First-principles data

According to PET-MAD-S 1.6 (machine-learned potential), MgGeN2 (P3m1, #156) has a formation energy from the elements of -0.55 eV atom⁻¹.
According to GFN1-xTB (tight binding), SiC (P-6m2, #187) (+2% uniaxial strain along [1-100], other dimensions held) (remark: doubtful) has a hole conductivity effective mass (directional harmonic mean) of 1.777 m_e. As measured, unstrained SiC (α, hexagonal, P63mc) has a hole mass of 1 m_e.
According to DFT (PBE), Sr3Al3Si2TaO14 (P321) (on the lattice of Sr3Ga3Si2TaO14) has a theoretical direct gap Eg,dir of 4.579 eV.
According to DFT (PBE), Sr2BiAsO6 (I4/m) (-4.5% biaxial strain in the (001) plane, other dimensions held) has a conduction-band effective mass of 0.51 m_e.
According to DFT (PBEsol), HfTiO4 (Pmn21) (+3% uniaxial strain along [010], other dimensions held) has an E_strain of 8.522 meV atom⁻¹ and an applied uniaxial stress (σ > 0 for tension) of 5.218 GPa.
According to DFT (PBE), matlockite-type SrFCl (P4/nmm) (remark: without LO-TO splitting) has an ω_max(Γ) of 298 cm-1.
According to DFT (PBE), ZrNbCN (R3m, #160) (at 10 GPa) has a theoretical bandgap of 0.00 eV.
At the B3LYP level, CeOTe (F-43m, #216) shows a theoretical bandgap of 1.79 eV.